Simulation summary

Within r²SCAN+rVV10, AlN (0001) slab carrying 0.75 F per top Al plus 6.0 adsorbed HF per nm² (1.00 nm² surface cell) (remark: a rebuilt layer, which a real surface needn't reach; from a provisional projection; the polar slab has an unscreened field) is found to have an avg. F-Al ICOHP (added F bonded to 2 Al, ≥1 of them over 0.6 Å above it) of -4.74 eV and an avg. F-Al ICOBI bond order (added F bonded to 2 Al, ≥1 of them over 0.6 Å above it) of 0.35.